formula  space group  system  theory  remark  work function Φ [eV]
Y2FeIrGa4  Amm2  (110) surface, 8.9 Å film  HSE06  not the ground state  3.82
Mg3PtAl3Ge2  P-62m  (10-10) surface, 11.7 Å film  r2SCAN  -  3.90
Bi2Hf3P2Zr(11-20) surface  P3m1, No. 156  5.7 Å film  PBEsol  -  4.18
Mg3Sr4  -  slab model of the (110) surface, about 9 Å thick, with Zn for the outermost Mg  OFR2  -  2.53